Calculated properties

Compound & Case & Method & Remark & Bond dissociation energy at 0 K [eV] \\
\hline
the gas-phase dissociation MeNHNH2 → CH3NNH2 + H & parent molecule: methylhydrazine & CCSD(T)//ωB97X-D3(BJ) & not checked against measurements & 3.33 \\
the gas-phase dissociation MoO2Cl2(AsH3) → MoOCl2(AsH3) + O & - & PBE0-D3(BJ)//ωB97X-D3(BJ) & not checked against measurements; a ground state's spin is unsure & 5.43 \\
gas-phase dissociation SiMe3(nPr) → SiMe3 + nPr & - & r2SCAN-D4//ωB97X-D3(BJ) & not checked against measurements & 3.44 \\
removal of CHF2 from gaseous CHF2CF2CHF2 to leave CHF2CF2 & parent molecule: 1,1,2,2,3,3-hexafluoropropane & r2SCAN-D4//ωB97X-D3(BJ) & not checked against measurements & 3.58 \\
the gas-phase dissociation PbOCl2 → PbCl2 + O & - & r2SCAN-D4//ωB97X-D3(BJ) & not checked against measurements & 1.08 \\
F atom loss from gaseous CH2FCl to form CH2Cl & - & PBE0-D3(BJ)//ωB97X-D3(BJ) & not checked against measurements & 4.56 \\
the gas-phase dissociation MoO2MeCl → MoO2Cl + CH3 & - & ωB97M-V//ωB97X-D3(BJ) & not checked against measurements & 2.92 \\
the gas-phase dissociation CF3CH2OH → CF3CHOH + H & parent molecule: 2,2,2-trifluoroethanol & PBE0-D3(BJ)//ωB97X-D3(BJ) & not checked against measurements & 3.88 \\
removal of NH3 from gaseous Rh(CO)(NH3) to leave Rh(CO) & - & CCSD(T)//ωB97X-D3(BJ) & not checked against measurements & 1.43 \\
the gas-phase dissociation InMe(SH) → InMe + SH & - & B2GP-PLYP-D3(BJ)//ωB97X-D3(BJ) & not checked against measurements & 1.79 \\
the gas-phase dissociation GaMe2(AsH3) → GaMe2 + AsH3 & - & CCSD(T)//ωB97X-D3(BJ) & not checked against measurements & 0.20 \\
Cl atom loss from gaseous AlCl(NH3) to form Al(NH3) & - & CCSD(T)//ωB97X-D3(BJ) & not checked against measurements; a structure keeps a stray imaginary mode & 5.12 \\
gas-phase dissociation AlH2(NMe2) → AlH(NMe2) + H & - & ωB97M-V//ωB97X-D3(BJ) & not checked against measurements & 3.73 \\
F atom loss from gaseous AsOF3 to form AsOF2 & - & r2SCAN-D4//ωB97X-D3(BJ) & not checked against measurements & 4.21 \\
gas-phase dissociation InCl2(NEtMe) → InCl(NEtMe) + Cl & - & PBE0-D3(BJ)//ωB97X-D3(BJ) & not checked against measurements & 3.60 \\
the gas-phase dissociation HfOI2 → HfI2 + O & - & PBE0-D3(BJ)//ωB97X-D3(BJ) & not checked against measurements & 7.37 \\
F atom loss from gaseous PtOF to form PtO & - & ωB97M-V//ωB97X-D3(BJ) & not checked against measurements; a ground state's spin is unsure & 4.03 \\
removal of NCO from gaseous SiF(NCO) to leave SiF & - & r2SCAN-D4//ωB97X-D3(BJ) & not checked against measurements & 4.83 \\
H atom loss from gaseous AlHBr2 to form AlBr2 & - & B2GP-PLYP-D3(BJ)//ωB97X-D3(BJ) & not checked against measurements & 3.39 \\
the gas-phase dissociation BMeBr → BMe + Br & - & CCSD(T)//ωB97X-D3(BJ) & not checked against measurements & 3.14 \\
H atom loss from gaseous AlH(OSiH3) to form Al(OSiH3) & - & CCSD(T)//ωB97X-D3(BJ) & not checked against measurements & 1.41 \\
gas-phase dissociation MoO2Cl(NEt2) → MoO2(NEt2) + Cl & - & B2GP-PLYP-D3(BJ)//ωB97X-D3(BJ) & not checked against measurements & 4.53 \\
H atom loss from gaseous GeH(GeH3) to form Ge(GeH3) & - & CCSD(T)//ωB97X-D3(BJ) & not checked against measurements & 2.90 \\
removal of O2CH from gaseous Ni(O2CH)2 to leave Ni(O2CH) & - & r2SCAN-D4//ωB97X-D3(BJ) & not checked against measurements; a ground state's spin is unsure & 4.21 \\